Simulation summary

Ca3Cu6As3Sb2P (space group P31m) by HSE (remark: doubtful: it includes the strain energy of another functional's geometry) → mixing enthalpy with respect to P3m1 CaCu₂AsSb and P3m1 CaCu₂AsP 7.029 meV per atom